| Compound | System | Method | Remark | Result |
|---|---|---|---|---|
| an O vacancy with added F near the interface of amorphous Al2O3 on amorphous SiO2 | 1.2 Å into the amorphous Al2O3 from interface 1 | DFT-HSE06 | one site in one model; not checked against measurements | energy required to remove the F atom to a free neutral atom at fixed defect charge +1 7.05 eV; binding energy with respect to atomic F (positive = exothermic binding) at E<sub>F</sub> = E<sub>C</sub> of amorphous Al<sub>2</sub>O<sub>3</sub> 5.02 eV |
| bare Mo(110) | C atom (in C5H15N2Si; bonded to 3 H and Si) of reacted SiMe2(NMe2)2 (split into C5H15N2Si (on Mo) and CH3 (on Mo)), coverage 0.89 per nm² | PBEsol ΔSCF on r2SCAN+rVV10 geometries | not checked against measurements; other products may be lower | C 1s core-level shift (CLS) referenced to C with 3 H and one Si as neighbors in the free SiMe2(NMe2)2 molecule, with the adsorbate-free substrate's work function added -0.89 eV |